Calculated properties

With transition-state theory on optB88-vdW//r²SCAN+rVV10, we obtain for the reaction Ru(dmbd)(CO)3 → Ru(dmbd)(CO)2* + CO (Ru(dmbd)(CO)3 = tricarbonyl(2,3-dimethylbutadiene)ruthenium) on a-HfO2 (6.7 OH/nm²) (1.19 nm² slab cell, gas phase at 10 Pa) (remark: not checked against measurements; one patch of a glass that a learned potential made; other bonds change too) a base-10 logarithm of the product desorption rate constant in s⁻¹ at 250 °C of 12.9.

Calculations on the reaction O-H* + MoO2Cl2 → O-MoO2Cl* + HCl at a full inhibitor layer of phenol (bound by phenol + OH* → C6H5O* + H2O; 3.6 per nm²), less one molecule per cell, on a-Al2O3 (7.2 OH/nm²) (1.11 nm² slab cell, gas phase at 10 Pa) with transition-state theory on r²SCAN+rVV10 (remark: not checked against measurements; one patch of a glass that a learned potential made; the slab has a lower form; with estimated vibrations) yield a base-10 logarithm of the product desorption rate constant in s⁻¹ at 400 °C of 12.6 and a log10 of the reactive sticking coefficient at 400 °C of -4.5.

With transition-state theory on r²SCAN+rVV10, we obtain for the reaction [C4H9O3P]H* + HfCp2Me2 → [C4H9O3P]Hf(C5H5)2Me* + CH4 (HfCp2Me2 = bis(cyclopentadienyl)dimethylhafnium) at a full inhibitor layer of butylphosphonic acid (bound by BuPO3H2 + OH* → PC4H10O3* + H2O; 3.4 per nm²), less one molecule per cell, on a-SiO2 (4.1 OH/nm²) (1.45 nm² slab cell, gas phase at 10 Pa) (remark: not checked against measurements; one patch of a glass that a learned potential made; the slab has a lower form; with estimated vibrations) a base-10 logarithm of the product desorption rate constant in s⁻¹ at 250 °C of 10.9 and a log10 of the reactive sticking coefficient at 250 °C of -5.7.

With transition-state theory on r²SCAN+rVV10, we obtain for the reaction Mo(CO)6 → Mo(CO)5* + CO at a full inhibitor layer of butylamine (bound by BuNH2 → C4H11N*; 1.7 per nm²) on amorphous Si3N4 with 4.3 NH2 and 4.3 NH per nm² (1.16 nm² cell, gas at 10 Pa) (remark: not checked against measurements; its edge-sharing tetrahedra may be unusually reactive; one patch of a glass that a learned potential made; the reference layer relaxed to a lower form; the slab has a lower form; with estimated vibrations) a base-10 logarithm of the product desorption rate constant in s⁻¹ at 250 °C of 12.9 and a log10 of the reactive sticking coefficient at 250 °C of -9.4.

Calculations on the reaction Ge-H* + SiH4 → Ge-SiH3* + H2 on Si0.5Ge0.5(100)-(2×1), with one H on each dimer atom (1.22 nm² cell, gas at 10 Pa) with transition-state theory on optB88-vdW//r²SCAN+rVV10 (remark: not checked against measurements; one random arrangement of the alloy) yield a base-10 logarithm of the product desorption rate constant in s⁻¹ at 250 °C of 12.5.

With transition-state theory on r²SCAN+rVV10, we obtain for the reaction C6H18NSi2* + H2 → SiMe3(NHSiMe3) + H* at a full inhibitor layer of hexamethyldisilazane (bound by SiMe3(NHSiMe3) → Si2C6H18N* + ½ H2; 1.7 per nm²) on bare TiN(100) (1.78 nm² cell, gas at 10 Pa) (remark: this method missed its lab check on layers' densities and losses) a base-10 logarithm of the product desorption rate constant in s⁻¹ at 250 °C of 6.9 and a log10 of the reactive sticking coefficient at 250 °C of -8.5.

With transition-state theory on optB88-vdW//r²SCAN+rVV10, we obtain for the reaction Cl* + SiHCl3 → H* + SiCl4 on Cl-capped silicon (100)-(2×1) surface, one Cl on each atom of the dimers (1.18 nm² slab cell, gas phase at 10 Pa) (remark: not checked against measurements) a base-10 logarithm of the product desorption rate constant in s⁻¹ at 250 °C of 12.4.